The (1 0 0) facet of Sc2Co2Si [Immm, #71] (3.8-Å-thick slab) was studied in MACE-MPA-0 (machine-learned potential), where its surface energy γ equals 1.62 J/m².